Computed values

crystal & symmetry & case & theory & remark & result \\
\hline
Al3Lu & Pm-3m & added Lu atom, having taken the site of one Al, which it pushed off & PBEsol + dilute-defect thermodynamics & not checked against measurements & effective formation energy at low temperature (stoichiometric crystal) 3.90 eV \\
polar orthorhombic (Pca21) HfO2 with S on 6.25% of the anion sites & - & stress-free, Hf32O60S4 cell, uniform polarization reversal with oxygen crossing the cation planes, through Pbcm & HSE06 on r²SCAN+rVV10 geometries & - & theoretical band gap (at the transition state) 3.97 eV \\
migration of the F atom deeper into Mo at its (100) surface & - & 1.3 × 10¹⁴ F atoms/cm², from the preferred adsorption site to the preferred site up to 2.15 Å below the surface & RPBE + harmonic transition-state theory on rescaled rev-vdW-DF2 geometries and vibrations & not checked against measurements & log10 of the rate constant in s⁻¹ (200 °C) -49.7; log10 of the rate constant in s⁻¹ (300 °C) -39.0; log10 of the rate constant in s⁻¹ (400 °C) -31.4 \\
uncovered (111) face of copper & - & C atom (bonded to 3 H and C; C-C 1.51 Å; one of 6 alike) of intact adsorbed Ti(OiPr)4, surface concentration Γ = 0.67 nm⁻² & r²SCAN on r²SCAN+rVV10 geometries & the hole is probably overscreened in this small cell & Bader charge of C (with the core hole, counting its charge) -1.13 e; adsorbate's gain of Bader electrons with the core hole (which overstates the charge transfer) 0.38 \\
amorphous In-Ga oxide (In:Ga = 1:2) & - & Ga atom (bonded to 4 O; 2.95 Å from the defect) at an O vacancy holding two H (charge +2; as one H on metal and a hydroxyl; the missing O was bonded to 3 Ga; nearest metals Ga at 1.8 Å, Ga at 2.3 Å, Ga at 2.7 Å, Ga at 3.0 Å and Ga at 3.0 Å) & LAK on r²SCAN geometries & such values missed their lab check; a learned potential made the glass & quadrupole coupling C_Q of ⁷¹Ga 22.5 MHz \\
gas-phase reaction WH2Cl3 + H2 → WH3Cl2 + HCl & - & - & transition-state theory with Eckart tunneling on ωB97M-V//ωB97X-D3(BJ) & this method missed its lab check on rates; a structure keeps a stray imaginary mode; strong spin-orbit coupling is left out & log10 of the reaction probability per collision (100 °C, high-pressure limit) -17.8; log10 of the reaction probability per collision (200 °C, high-pressure limit) -14.9; log10 of the reaction probability per collision (300 °C, high-pressure limit) -13.0; log10 of the reaction probability per collision (400 °C, high-pressure limit) -11.6 \\
V_O–F complex near the a-HfO2/a-SiO2 interface & - & depth in a-HfO2 = 2.7 Å, relative to interface 1 & HISS & one site in one model; includes a wider rearrangement of the stack; a lower structure may be missing; not checked against measurements & binding energy (positive if bound) relative to a free F atom (Fermi level at the VBM of amorphous HfO2) 2.15 eV; binding energy (positive if bound) relative to a free F atom (Fermi level at mid-gap of amorphous HfO2) 5.33 eV \\
InGaZnO4 & P2/m, #10 & gallium-tungsten pair (Ga_Zn–W_In), ordered-cation cell, In site, coordination number 6 (O), d_avg = 2.19 Å, M = 1 μB (q = +3), M = 2 μB (q = +2) & r²SCAN + one-dimensional multiphonon theory with HSE06 coupling & the pair isn't bound at some charges; the repulsion is overstated; such values missed their lab check badly, and real capture can be far faster & direct multiphonon capture cross-section at 300 K (hole capture at charge +2) 1e-24 cm² \\
amorphous In-Ga-Zn oxide (In:Ga:Zn = 2:1:3) & - & O atom (bonded to 1 In and 2 Zn; to 1 In and 3 Zn without the defect; 2.04 Å from the defect) at an O vacancy (charge +2; the missing O was bonded to 2 In and 2 Zn; nearest metals Zn at 2.1 Å, In at 2.3 Å, In at 2.3 Å, Zn at 2.4 Å and Zn at 3.5 Å) & LAK on r²SCAN geometries & such values missed their lab check; a learned potential made the glass & quadrupole coupling C_Q of ¹⁷O 1.88 MHz \\
the aqueous cleavage of the Si-H bond of Si(OH)3-H by acid hydrolysis with H3O⁺ & - & 3 further explicit waters, etchant at 1 mol/L, associative path & ωB97M-V/C-PCM//B3LYP-D4 & this method missed its lab check; the change with temperature is unreliable; probably too high, as the hydronium must stay beside the bond & log10 of the Eyring rate per bond in s⁻¹ (80 °C, 1 mol/L of etchant) -7.0; log10 of the Eyring rate per bond in s⁻¹ (160 °C, 1 mol/L of etchant) -5.1 \\
molybdenite (MoS2) & P63/mmc, #194 & oxygen-phosphorus pair (O_S–P_S), 2H polytype, at the measured lattice, charge -1, C3v symmetry, local vibrational mode: the 3rd highest of 3, mostly of atoms other than the defect's O and P, in a phonon gap & HSE06 & its lab check passed, but had no case like this & harmonic wavenumber 253 cm-1 \\
InAl3P4 & P-43m, #215 & molybdenum substituting for aluminum (Mo_Al), ordered structure, atoms exchanged with the bulk elements & r²SCAN with HSE06 band edges & not checked against measurements & formation energy with Fermi level in mid gap 2.77 eV; most stable charge with Fermi level in mid gap 1 e \\
Rh & Fm-3m, #225 & calcium diffusing by the vacancy mechanism, substituting for Rh, as a complex with a vacant Rh site & r2SCAN & - & Bader charge of Ca (at the transition state) 1.23 e; magnetic moment of Ca (at the transition state) 0 μB; relaxation volume (at the transition state) 5.8 Å³; shortest Ca-Rh distance (at the transition state) 2.66 Å \\
RuSi & Pm-3m, #221 & iron diffusing by the vacancy mechanism, substituting for Ru, as a complex with a vacant Ru site & PBEsol on r²SCAN geometries & the same calculation in r2SCAN missed its lab check; an upper bound & activation energy of diffusion at a fixed vacancy concentration 3.79 eV \\
rearranged form of amorphous Al2O3 with OH, then modified (added HF: 0.9 per nm²) & - & recoil ejection of AlF(OH) from the surface, kick along the outward normal to the group AlF(OH) as a whole, which has 2 Al-O bonds to the surface and whose Al lies 2.05 Å below the highest atom, 1.11 nm² cell at 0 K, one trajectory after a recoil of 16.22 eV & r²SCAN molecular dynamics & a learned potential made the glass & largest displacement in the slab (as the AlF(OH) comes clear) 1.29 Å \\
amorphous Al2O3 on amorphous InGa3Zn2O8 & - & added W atom (bonded to 5 O at 1.75 to 1.96 Å; 2.2 Å into the amorphous InGa3Zn2O8 from the interface) at W on Ga's site with added H (charge +4; 2.5 Å into the amorphous InGa3Zn2O8 from the interface) in a stack & r²SCAN ΔSCF on HSE06 geometries & atoms' shifts narrowly missed their lab check; one small model of the interface; includes a wider rearrangement of the stack; an unsure alignment; a lower structure may be missing; a final state kept from drawing electrons into an empty level & core-level W 4f7/2 binding energy (from the valence band maximum of amorphous InGa3Zn2O8, calibrated to one measured line) 34.06 eV \\
polar orthorhombic (Pca21) HfO2 with Ca on 3.12% of the cation sites and Mo on 3.12% of the cation sites & - & stress-free, one quasi-random Hf30CaMoO64 cell & HSE06 & not checked against measurements & mean optical permittivity 4.47 \\
post-reaction complex of the ligand exchange ReCl5 + Zn(C2H5)2 → Re(C2H5)Cl4 + Zn(C2H5)Cl in the gas phase & - & triplet state & ωB97X-D3(BJ) & - & Cl-Zn Mayer bond order (shorter additional bond between the two reactants) 0.43; Cl-Zn distance (longer additional bond between the two reactants) 2.51 Å; Cl-Zn Mayer bond order (longer additional bond between the two reactants) 0.33; total Hirshfeld charge on the first reactant's atoms -0.37 e; net spin population on the first reactant's atoms 1.99 \\
clean Al(111) single-crystal surface & - & ordered monolayer of the phosphonic acid C2H7O3P (R-PO(OH)2 → RPO3H* + ½ H2, R = ethyl), molecules packed at 4.15 per nm², 2 to a cell & BEEF-vdW on rev-vdW-DF2 geometries & this kind of calculation missed its lab check; such changes were mostly too negative; a thicker slab binds a little more weakly & change in work function on coating -1.77 eV \\
amorphous phase of Hf2Si2O5N2 & - & reaction Si-O + H2 → Si-H + H-O of one molecule with one Si-O bond, Si bonded to 3 O and 1 N is attacked and O bonded to 1 Si and 2 Hf leaves, its back bonds at 90° and 138° to the one 1.64 Å bond chosen for a low TS & rev-vdW-DF2 on r²SCAN+rVV10 geometries & the same calculation in r2SCAN+rVV10 missed its lab check on reaction energies; a learned potential made the glass; other bonds change too; the search is unsure in glasses with a metal; the attacked bond doesn't fully break & reaction energy (from the free gas and the empty glass, negative if favourable) 0.98 eV \\
bulk crystalline CuCl & F-43m & etch reaction CuCl(s) + 2 N2H4(g) → CuCl(N2H4)2(g) & rev-vdW-DF2//r²SCAN+rVV10 & only r2SCAN+rVV10 has a lab check's verdict & overall reaction energy per atom removed -0.17 eV \\
the aqueous cleavage of the Si-N bond of Si(NHSiH3)(OH)2-NHSiH3 (a cluster model of silicon nitride) by two HF & - & 3 further explicit waters, etchant at 1 mol/L, its parts already together, an alternative to the lowest path found, associative path & r²SCAN-D4/SMD//B3LYP-D4 & this method missed its lab check; ωB97M-V's Si-N barriers are far below those from measured etch rates & Gibbs energy barrier at 25 °C (largest rise from the reactants or any minimum reached first) 44.5 kJ/mol \\
unpassivated Ti(0001) surface & - & reaction AlMe3 → AlMe2* + Me* (dissociative adsorption), 1.19 nm² slab cell & r²SCAN+rVV10 & other bonds change too; r2SCAN+rVV10's magnetism here may be an artefact & zero-point correction to the reaction energy (from the separated reactants to the product) -0.02 eV \\
a-Al2O3 on a-InGaZnO4 & - & interstitial O (charge -2; 6.4 Å into the amorphous InGaZnO4 from the interface; nearest its centre are O at 0.0 Å, Ga at 1.9 Å and In at 2.1 Å) in a stack & PBEsol on HSE06 geometries & atoms' shifts narrowly missed their lab check; one small model of the interface; includes a wider rearrangement of the stack & initial-state O 1s binding-energy shift caused by the defect (one atom 2.7 Å from the defect's centre, the lower in value of 2 sorts there) -0.66 eV; initial-state O 1s binding-energy shift caused by the defect (one atom 2.7 Å from the defect's centre, the higher in value of 2 sorts there) -0.28 eV; initial-state O 1s binding-energy shift caused by the defect (one atom 2.8 Å from the defect's centre) -0.43 eV; initial-state O 1s binding-energy shift caused by the defect (one atom 2.9 Å from the defect's centre, the lower in value of 2 sorts there) -0.70 eV; initial-state O 1s binding-energy shift caused by the defect (one atom 2.9 Å from the defect's centre, the higher in value of 2 sorts there) -0.06 eV; initial-state O 1s binding-energy shift caused by the defect (mean over 2 atoms 3.1 Å from the defect's centre) -0.39 eV \\
amorphous In-Ga-Zn oxide (In:Ga:Zn = 1:1:4) & - & In atom (bonded to 5 O; to 6 O without the defect; 2.41 Å from the defect) at an O vacancy (charge 0; the missing O was bonded to 1 In and 3 Zn; nearest metals Zn at 1.5 Å, Zn at 1.6 Å, Zn at 1.6 Å, In at 2.4 Å and Zn at 3.6 Å) & r2SCAN & such values missed their lab check, which had only other elements; a learned potential made the glass & quadrupole coupling C_Q of ¹¹⁵In -219 MHz; field-gradient asymmetry η 0.80 \\
clean Pd(111) single-crystal surface & - & ordered monolayer of the phosphonic acid C4H11O3P (R-PO(OH)2 → RPO3H* + ½ H2, R = butyl), molecules packed at 3.81 per nm², 1 to a cell & rev-vdW-DF2 & not checked against measurements; r2SCAN+rVV10's magnetism here may be an artefact & reaction energy per molecule (from the uncoated surface and the gas, negative if favourable) -1.29 eV; reaction energy per area (from the uncoated surface and the gas, negative if favourable) -4.9 eV/nm²; work function of the uncoated surface 5.60 eV \\
the gas-phase ion-pair formation e⁻ + WCl5(py) → WCl5⁻ + pyridine⁺ + e⁻ & - & py: pyridine & B2GP-PLYP-D3(BJ)//ωB97X-D3(BJ) & not checked against measurements & thermochemical threshold energy at 0 K 7.30 eV \\
Cl2 + bare rutile SnO2(110) system & - & coverage 0.78 per nm², reacted: split into Cl (on O) and Cl (on Sn), 1 Cl-Cl bond opened & ωB97M-V//r²SCAN+rVV10 & not checked against measurements; depends on the slab's thickness; other products may be lower & reactive adsorption energy from the gas (negative if exothermic) -1.51 eV \\
cubic CdTe & - & silver-phosphorus pair (Ag_Cd–P_Te), charge +2, Cs symmetry, local vibrational mode: the 4th highest of 4 & r2SCAN & the structure may be metastable in r2SCAN & harmonic wavenumber 183 cm-1 \\
additional zinc atom in the amorphous Ti47N33O20 matrix & - & starting positions at the largest voids, after relaxation, mean over sites & PBEsol on r²SCAN geometries & not checked against measurements; a learned potential made the glass; the glass settled further at some sites & solution energy (against bulk Zn) 1.14 eV \\
aqueous oxidation of the Si-B bond of SiH2(OH)-BH3⁻ (a cluster model of boron-doped silicon) by H2SO5 & - & 3 additional explicit water molecules, 1 M preassociated etchant, stepwise oxidation & ωB97M-V/SMD//B3LYP-D4 & this method missed its lab check; probably too high, as this functional overestimates saddles with a long O-O bond & electronic energy of the fourth transition state relative to the separated reactants (B-O forms, Si-B breaks, O-O breaks and 2 H transfers) 23.5 kJ/mol \\
hydroxylated α-cristobalite SiO2(101) (single silanols, 4.9 OH/nm²) & - & band of the bend of OH bonded to Si (mixed with the skeletal bend at CH bonded to two C and Hf; the lower in wavenumber of 2 such; one mode per cell) at the reacting site after the step O-H* + Hf(MeCp)2Me(OMe) → O-Hf(MeCp)2(OMe)* + CH4, lateral cell size 1.6 nm² & rev-vdW-DF2 & not checked against measurements; the product may have lower forms & infrared intensity (per cell, field normal to the surface) 34 km/mol \\